DFT results

| Crystal | Case | Theory | Remark | Result |
|---|---|---|---|---|
| non-crystalline In–Ga–Zn oxide with [In]:[Ga]:[Zn] = 4:1:1 | O atom (bonded to 2 In and 1 Ga at 1.83 to 2.12 Å), sample 6, generated by quenching, no defect introduced | HSE06 on r2SCAN geometries | such values missed their lab check; a learned potential made the glass | quadrupole coupling C_Q of ¹⁷O 6.51 MHz |
| a-InZnO (In:Zn = 1:1) | O atom (bonded to 2 In and 2 Zn; 3.05 Å from the defect) at an O vacancy (charge 0; the missing O was bonded to 3 In and 1 Zn; nearest metals Zn at 1.6 Å, In at 2.0 Å, In at 2.0 Å, In at 2.9 Å and In at 3.1 Å) | LAK on r2SCAN geometries | such values missed their lab check; a learned potential made the glass | quadrupole coupling C_Q of ¹⁷O -3.01 MHz |
| amorphous In-Ga-Zn oxide (In:Ga:Zn = 3:2:1) | O atom (bonded to 2 In and 2 Ga at 1.90 to 2.41 Å), defect-free, quenched sample 3 | HSE06 on r2SCAN geometries | such values missed their lab check; a learned potential made the glass | quadrupole coupling C_Q of ¹⁷O -4.14 MHz |
| a-InZnO (In:Zn = 2:1) | O atom (bonded to 3 In and 1 Zn; 3.66 Å from the defect) at interstitial H (charge +1; as a hydroxyl; nearest metals In at 2.6 Å, In at 2.7 Å, In at 2.7 Å, Zn at 2.8 Å and In at 2.9 Å) | LAK on r2SCAN geometries | such values missed their lab check; a learned potential made the glass; includes a lasting rearrangement of the glass | quadrupole coupling C_Q of ¹⁷O 2.12 MHz |
| a-GaZnO (Ga:Zn = 2:1) | O atom (bonded to 2 Ga and 2 Zn at 1.91 to 2.10 Å), sample 7, generated by quenching, no defect introduced | HSE06 on r2SCAN geometries | such values missed their lab check; a learned potential made the glass | quadrupole coupling C_Q of ¹⁷O 3.26 MHz |
| a-InGaO (In:Ga = 2:1) | O atom (bonded to 2 In and 2 Ga; 3.44 Å from the defect) at an O vacancy (charge 0; the missing O was bonded to 4 In; nearest metals In at 1.6 Å, In at 2.2 Å, In at 2.2 Å, In at 2.6 Å and In at 3.6 Å) | LAK on r2SCAN geometries | such values missed their lab check; a learned potential made the glass | quadrupole coupling C_Q of ¹⁷O 3.20 MHz |
| non-crystalline In–Ga–Zn oxide with [In]:[Ga]:[Zn] = 3:1:2 | O atom (of a hydroxyl; neighbours Zn at 2.09 Å (which has 5 O), In at 2.21 Å (6 O), In at 2.39 Å (6 O); H at 0.972 Å; 0.97 Å from the defect) at interstitial H (charge -1; as a hydroxyl; nearest metals In at 2.5 Å, In at 2.6 Å, Zn at 2.6 Å, Zn at 2.7 Å and Zn at 2.7 Å) | HSE06 on r2SCAN geometries | such values missed their lab check; a learned potential made the glass; metals trap two of the electrons, and in HSE06 such forms are almost never as stable as charge +1; includes a lasting rearrangement of the glass | quadrupole coupling C_Q of ¹⁷O -5.53 MHz; field-gradient asymmetry η 0.84 |
| amorphous In-Ga-Zn oxide (In:Ga:Zn = 2:1:3) | O atom (bonded to 1 In and 3 Zn; 2.61 Å from the defect) at an O vacancy holding one H (charge -1; as H on metal; the missing O was bonded to 3 In and 1 Zn; nearest metals In at 2.0 Å, In at 2.1 Å, Zn at 2.4 Å, Zn at 3.2 Å and Zn at 3.2 Å) | HSE06 on r2SCAN geometries | such values missed their lab check; a learned potential made the glass; it may ionize in a larger cell; metals trap two of the electrons, and in HSE06 such forms are almost never as stable as charge +1; includes a lasting rearrangement of the glass | quadrupole coupling C_Q of ¹⁷O 2.58 MHz |
| amorphous Ga-Zn oxide (Ga:Zn = 1:1) | O atom (bonded to 1 Ga and 2 Zn; 3.44 Å from the defect) at an O vacancy holding one H (charge +1; as H on metal; the missing O was bonded to 1 Ga and 3 Zn; nearest metals Zn at 1.9 Å, Zn at 1.9 Å, Ga at 2.0 Å, Zn at 2.4 Å and Zn at 3.7 Å) | LAK on r2SCAN geometries | such values missed their lab check; a learned potential made the glass | quadrupole coupling C_Q of ¹⁷O 4.93 MHz |
| non-crystalline In–Ga–Zn oxide with [In]:[Ga]:[Zn] = 10:1:1 | O atom (bonded to 3 In and 1 Zn; 3.45 Å from the defect) at an O vacancy (charge +2; the missing O was bonded to 2 In and 1 Zn; nearest metals Zn at 1.7 Å, In at 2.5 Å, In at 2.6 Å, In at 3.4 Å and In at 3.5 Å) | r2SCAN | such values missed their lab check; a learned potential made the glass | quadrupole coupling C_Q of ¹⁷O 1.80 MHz; field-gradient asymmetry η 0.65 |
| non-crystalline In–Ga–Zn oxide with [In]:[Ga]:[Zn] = 5:1:3 | O atom (bonded to 2 In and 2 Zn; 3.70 Å from the defect) at an O vacancy (charge +2; the missing O was bonded to 2 In and 2 Zn; nearest metals In at 2.1 Å, Zn at 2.4 Å, In at 2.5 Å, Zn at 2.7 Å and Zn at 2.9 Å) | r2SCAN | such values missed their lab check; a learned potential made the glass; includes a lasting rearrangement of the glass | quadrupole coupling C_Q of ¹⁷O 1.58 MHz; field-gradient asymmetry η 0.22 |
| amorphous In-Zn oxide (In:Zn = 1:2) | O atom (bonded to 1 In and 3 Zn; 2.90 Å from the defect) at an O vacancy with one H 4.2 Å away (charge -1; as H on metal; the missing O was bonded to 2 In and 2 Zn; the metals nearest to the vacant site are In at 1.6 Å, Zn at 2.0 Å, Zn at 2.5 Å, In at 3.1 Å and Zn at 3.3 Å) | HSE06 on r2SCAN geometries | such values missed their lab check; a learned potential made the glass; it may ionize in a larger cell; metals trap two of the electrons, and in HSE06 such forms are almost never as stable as charge +1 | quadrupole coupling C_Q of ¹⁷O 3.92 MHz |
| non-crystalline In–Ga–Zn oxide with [In]:[Ga]:[Zn] = 5:1:6 | O atom (bonded to 2 In and 2 Zn at 2.03 to 2.20 Å), sample 6, generated by quenching, no defect introduced | HSE06 on r2SCAN geometries | such values missed their lab check; a learned potential made the glass | quadrupole coupling C_Q of ¹⁷O -1.08 MHz |
| a-InGaO (In:Ga = 1:2) | O atom (bonded to 3 In; 2.54 Å from the defect) at interstitial H (charge -1; as H on metal; nearest metals Ga at 1.8 Å, In at 2.1 Å, In at 2.4 Å, In at 3.3 Å and Ga at 3.5 Å) | r2SCAN | such values missed their lab check; a learned potential made the glass; usually not the lowest form at this charge; includes a lasting rearrangement of the glass | quadrupole coupling C_Q of ¹⁷O 5.42 MHz; field-gradient asymmetry η 0.49 |
| a-GaZnO (Ga:Zn = 1:2) | O atom (bonded to 4 Zn; 2.68 Å from the defect) at interstitial H (charge +1; as a hydroxyl; nearest metals Zn at 2.3 Å, Zn at 2.5 Å, Ga at 2.6 Å, Zn at 2.8 Å and Zn at 2.9 Å) | HSE06 on r2SCAN geometries | such values missed their lab check; a learned potential made the glass | quadrupole coupling C_Q of ¹⁷O -1.96 MHz |
| amorphous In-Ga-Zn oxide (In:Ga:Zn = 2:3:1) | O atom (bonded to 1 In and 2 Ga; 3.93 Å from the defect) at an O vacancy with one H 6.0 Å away (charge -1; as H on metal; the missing O was bonded to 1 In and 2 Ga; the metals nearest to the vacant site are In at 2.0 Å, Zn at 2.3 Å, Ga at 2.5 Å, Ga at 3.0 Å and In at 3.1 Å) | LAK on r2SCAN geometries | such values missed their lab check; a learned potential made the glass; it may ionize in a larger cell; metals trap two of the electrons, and in HSE06 such forms are almost never as stable as charge +1 | quadrupole coupling C_Q of ¹⁷O 5.01 MHz |